Calculated properties

DFT (r2SCAN) gives CaAu6Sb2 in C2/m a L* of 81, a CIELAB a* of 1, a b* (CIELAB color) of 4 and a CIELAB chroma of 4.

DFT (r2SCAN) predicts that La4Pt2Ag5 in P2/m has a L* of 75, a CIELAB a* of 3, a b* (CIELAB color) of 8 and a CIELAB chroma of 9.